DFT results

rev-vdW-DF2 with spin-orbit coupling gives a parallel bilayer of MoSe2 on WSe2 in AbA CaC stacking (sites lettered from the bottom, anions in capitals, strained to a common lattice, doped by two symmetric gates, carriers at 300 K, atoms held fixed, steps are vacuum above minus below, each extrapolated to the plane midway between the outermost atoms) (remark: the same calculation in r2SCAN+rVV10 missed its lab check) a potential step ΔV at 3×10¹³ cm⁻² hole doping of -142.3 mV, a potential step ΔV at 1×10¹³ cm⁻² hole doping of -59.5 mV, a potential step ΔV at 0.3×10¹³ cm⁻² hole doping of -9.6 mV, a potential jump at n = p = 0 of 12.8 mV, an electrostatic potential step at n_e = 0.3×10¹³ cm⁻² of 1.6 mV and an electrostatic potential step at n_e = 1×10¹³ cm⁻² of -21.8 mV.
r2SCAN+rVV10 gives AbA-BcB-AbA-stacked 3-layer MoSe2 (sites lettered from the bottom, anions in capitals, doped by two symmetric gates, carriers at 300 K, atoms held fixed, steps are vacuum above minus below, each extrapolated to the plane midway between the outermost atoms) (remark: this method missed its lab check) a potential step ΔV at 3×10¹³ cm⁻² hole doping of 0.0 mV, a potential step ΔV at 1×10¹³ cm⁻² hole doping of 0.0 mV, a potential step ΔV at 0.3×10¹³ cm⁻² hole doping of 0.0 mV, a potential jump at n = p = 0 of 0.0 mV, an electrostatic potential step at n_e = 0.3×10¹³ cm⁻² of 0.0 mV and an electrostatic potential step at n_e = 1×10¹³ cm⁻² of 0.0 mV.